First-principles data

The (001) facet of Zr2Sn [I4/mmm] (14.3 Å thick) was studied in WC (remark: doubtful: it includes the strain energy of another functional's geometry), where its surface formation energy equals 2.54 J/m^2.
Within r2SCAN+SOC, the (100) facet of Sc2Pd2Ag [P4/mbm] (3.7 Å thick) (remark: doubtful: it includes the strain energy of another functional's geometry) is found to have a surface formation energy of 1.52 J/m^2.
The (001) facet of NaCdAs [Pnma] (16.0 Å thick) was studied in DFT (PBEsol), where its surface formation energy equals 0.51 J/m^2.
Within r2SCAN meta-GGA, the (100) facet of CaPt2GeSi [P4/nmm] (8.5 Å thick) is found to have a surface formation energy of 0.99 J/m^2.
The (010) surface of Sr4SSe3 [P2/c] (8.7 Å film) was studied in vdW-DF3-opt1 (remark: doubtful: it includes the strain energy of another functional's geometry), where its surface formation energy equals 0.86 J/m^2.
Within PET-MAD-S 1.6 (machine-learned potential), the (110) facet of chalcopyrite CdSnSb2 (9.2 Å thick) is found to have a surface formation energy of 0.48 J/m^2.
The (100) surface of PdCu5 [Cmmm] (7.3 Å film) was studied in optB88-vdW (remark: doubtful: it includes the strain energy of another functional's geometry), where its surface formation energy equals 1.86 J/m^2.
Within r2SCAN+D4, the (11-20) surface of BaCaAs2 [P-6m2] (14.2 Å film) is found to have a surface formation energy of 0.86 J/m^2.
Within DFT-LDA, the (11-20) facet of V4ZnC2S [P-6m2] (4.5 Å thick) (remark: doubtful: it includes the strain energy of another functional's geometry) is found to have a surface formation energy of 2.67 J/m^2.
The (110) facet of RuPtP [F-43m] (15.7 Å thick) was studied in PET-MAD-S 1.6 (machine-learned potential), where its surface formation energy equals 1.87 J/m^2.
Within DFT-LDA, the (11-20) facet of TiSi2C3 [P3m1] (9.4 Å thick) (remark: doubtful: it includes the strain energy of another functional's geometry) is found to have a surface formation energy of 2.48 J/m^2.
The (010) facet of MgZn2Se2Te [Cm] (8.3 Å thick) was studied in HSE06 hybrid DFT, where its surface formation energy equals 0.35 J/m^2.
The (110) facet of V3Mo2Rh [P4/mmm] (4.3 Å thick) was studied in r2SCAN+SOC (remark: doubtful: it includes the strain energy of another functional's geometry), where its surface formation energy equals 2.68 J/m^2.
The (11-20) facet of Co3PdNi [R3m] (5.1 Å thick) was studied in EAM (force field), where its surface formation energy equals 2.00 J/m^2.
The (10-11) facet of Ti7Cr6 [R-3m] (12.3 Å thick) was studied in DFT (PBEsol), where its surface formation energy equals 2.63 J/m^2.
Within r2SCAN+SOC, the (010) facet of Zr2Ta3Ge4 [P21/c] (10.4 Å thick) (remark: doubtful: it includes the strain energy of another functional's geometry) is found to have a surface formation energy of 2.21 J/m^2.
Within r2SCAN meta-GGA, the (100) surface of LaRu2GeSi [I4mm] (6.3 Å film) is found to have a surface formation energy of 2.02 J/m^2.
The (001) facet of Pd5AuIn6 [P2/m] (14.0 Å thick) was studied in HSE06 hybrid DFT (remark: doubtful: it includes the strain energy of another functional's geometry), where its surface formation energy equals 0.79 J/m^2.
The (001) surface of Sn3AsTe2 [C2/m] (13.1 Å film) was studied in HSE06 hybrid DFT (remark: doubtful: it includes the strain energy of another functional's geometry), where its surface formation energy equals 0.15 J/m^2.
Within MEAM (force field), the (10-10) facet of PdNi5 [P-62m] (11.3 Å thick) is found to have a surface formation energy of 1.89 J/m^2.
Within r2SCAN meta-GGA, the (100) facet of Pt2Ni5 [C2/m] (11.9 Å thick) is found to have a surface formation energy of 2.43 J/m^2.
The (100) facet of NdScGe [I4/mmm] (6.4 Å thick) was studied in SevenNet-0 (machine-learned potential), where its surface formation energy equals 0.99 J/m^2.
Within DFT (PBEsol), the (0001) surface of NiAl6 [R-3] (11.2 Å film) is found to have a surface formation energy of 0.98 J/m^2.
Within HSE06 hybrid DFT, the (100) facet of Ti2Ru [I4/mmm] (6.1 Å thick) (remark: doubtful: it includes the strain energy of another functional's geometry) is found to have a surface formation energy of 2.67 J/m^2.
Within r2SCAN+SOC, the (110) surface of Sc2AgGa [P4/mmm] (9.3 Å film) is found to have a surface formation energy of 1.28 J/m^2.
The (100) facet of Hf2Co2Zn [Immm] (8.0 Å thick) was studied in mBEEF (remark: doubtful: it includes the strain energy of another functional's geometry), where its surface formation energy equals 2.03 J/m^2.
The (100) facet of Zr2Ge [I4/mmm] (7.8 Å thick) was studied in r2SCAN meta-GGA, where its surface formation energy equals 1.90 J/m^2.
Within PET-MAD-S 1.6 (machine-learned potential), the (101) facet of Sc2Cu2Sn [P4/mbm] (7.8 Å thick) is found to have a surface formation energy of 1.53 J/m^2.
Within r2SCAN meta-GGA, the (11-20) facet of PtPd2Au [C2/m] (8.3 Å thick) is found to have a surface formation energy of 1.72 J/m^2.
The (110) surface of Mg3BN3 [P4/mmm] (4.4 Å film) was studied in optB88-vdW (remark: doubtful: it includes the strain energy of another functional's geometry), where its surface formation energy equals 0.90 J/m^2.
Within N12, the (110) facet of VNbO4 [C2/m] (7.3 Å thick) (remark: doubtful: it includes the strain energy of another functional's geometry) is found to have a surface formation energy of 0.67 J/m^2.
The (110) facet of TiRu3RhAl3 [P4mm] (4.2 Å thick) was studied in HSE06 hybrid DFT (remark: doubtful: it includes the strain energy of another functional's geometry), where its surface formation energy equals 2.60 J/m^2.